DFT results

crystal; space group; method; HgTe–HgSe mixing energy (F-43m endmembers as reference) [meV/atom]
Hg2TeSe; P-4m2; DFT (PBEsol); 10.74